First-principles data

* AlBN₂ (space group P4̄m2): DD-r2SCANH theoretical smallest direct gap 5.251 eV
* LiTaIrGa (space group F4̄3m): DFT-HSE06 theoretical smallest direct gap 2.107 eV
* TaCu₃ (space group Pm3̄m), at the lattice parameters of VCu₃: HSE12 lowest optical phonon at the zone centre (negative if imaginary) 105.1 cm⁻¹
* SrCaSn₂Te₂S₂ (space group P2/m): optB86b-vdW volume 29.8 Å³ per atom
* K₂NaAuO (space group P4/mmm): PBEsol+D3 (remark: without LO-TO splitting) highest zone-center phonon frequency 414 cm⁻¹
* Sr₂LiO₂Br (space group R3̄m): DFT-r2SCAN mean electron effective mass 0.49 electron masses
* tetragonal SrCuO₂, +4.5% [110]/[001] shear strain: PBEsol+DMFT largest lasting moment of a d shell in the paramagnet 0.161 μB, largest instantaneous moment of a d shell 0.748 μB, mass enhancement of the quasiparticles 1.575
* GeSi₇C₂ (space group R3m), ε_biax = -2% in the (0001) plane: DFT-PBEsol lowest optical phonon at the zone centre (negative if imaginary) 69.07 cm⁻¹
* Rb₂NaInI₄ (space group P2/m): PBE0 theoretical smallest direct gap 4.264 eV
* NiCuAl₂ (space group R3m): optB86b-vdW density of states within about 0.2 eV of the Fermi level 0.357 states/eV per atom
* Li₄Mg₂Cd₂Bi₃Sb (space group Fmm2): PET-MAD-S 1.6 (machine-learned potential) bulk modulus 37 GPa
* wurtzite InSb, -0.75% uniaxial deformation along [0001]: PBE0 theoretical smallest direct gap 1.018 eV, energy relative to the unstrained cell 1.014 meV/atom, uniaxial stress, positive in tension -0.649 GPa [measured: unstrained InSb (ZnS type, F-43m): band gap 0.17 eV (298 K)]
* BaSn3Te4 (space group Pm-3m): DFT-PBEsol bulk modulus 43 GPa
* NaIrTe₂ (space group P3̄m1): DFT-PBEsol (remark: without LO-TO splitting) highest zone-center phonon frequency 186 cm⁻¹
* SrAgO2 (space group P4/mmm): DFT (LDA) (remark: without LO-TO splitting) highest zone-center phonon frequency 597 cm⁻¹
* NbZr3C2N2 (space group Cmmm), on the lattice of HfZr3C2N2: BEEF-vdW density of states within about 0.2 eV of the Fermi level 0.344 states/eV per atom
* BaZn₂AgGe (space group I4mm): MS2 (remark: doubtful: it includes the strain energy of another functional's geometry) formation energy -0.29 eV per atom
* Sc3Ru2Tl (space group P4/mmm): rSCAN (remark: doubtful: it includes the strain energy of another functional's geometry) formation energy -0.60 eV per atom
* L10 PtPd (space group P4/mmm): TPSS formation energy -0.03 eV per atom
* Mg2La2Ag2SiGe3 (space group C2): SevenNet-0 (machine-learned potential) volume 21.4 Å³ per atom
* SrCdAgSn₂ (space group I4̄m2): PET-OMat-S (machine-learned potential) bulk modulus 43 GPa
* MgBe3Se4 (space group P-43m): PET-OMAD-S (machine-learned potential) formation energy -0.84 eV per atom
* Mg₂Be₄SeS₅ (space group P1): DFT-PBEsol static dielectric constant 7.8
* LaCo₃Pd₂ (space group Cmmm), -3% uniaxial deformation along [010]: DFT-PBEsol theoretical band gap 0.00 eV